First-principles data

W2S3Te (space group C2/m), sheet, 1 layer by HISS => calculated smallest direct gap 2.171 eV
Ga3In5Se6Te2 (space group Cm, monoclinic), ultrathin sheet, 2 layers by rVV10 => calculated smallest direct gap 0.830 eV
AsBa2GaSn (100) surface (space group P21/m, monoclinic), 15.0 Å film by HSE12s+SOC => calculated smallest direct gap 0.533 eV
Pt2S2Se4Zr (space group Cm, monoclinic), ultrathin sheet, 2 layers by HSE06+D3 => calculated smallest direct gap 1.752 eV
SSb2Te2 (space group Pm, monoclinic), ultrathin sheet, 2 layers by HSE06+D3 => calculated smallest direct gap 0.810 eV
BNbO4 (110) surface (space group F-43m, cubic), 13.4 Å film by r²SCAN => calculated smallest direct gap 2.162 eV
AlIn2N4Sc (space group R3m, rhombohedral) by HSE06 => calculated smallest direct gap 2.767 eV
cesium uranate (100) surface (space group I4/mmm, tetragonal), 8.7 Å film by HSE06 => calculated smallest direct gap 3.446 eV
O4SnZr (010) surface (space group C2/c, monoclinic), 10.6 Å film by HSE06 => calculated smallest direct gap 4.944 eV
Al2B4N5P (space group R3, rhombohedral), ultrathin sheet, 1 layer by evGW0@r2SCAN => calculated smallest direct gap 4.109 eV
cesium selenide (010) surface (space group Fdd2, orthorhombic), 14.4 Å film by LDA => calculated smallest direct gap 1.824 eV
Mg3SSe2 (space group Cc), (010) surface, 18.6 Å film by N12-SX => calculated smallest direct gap 4.087 eV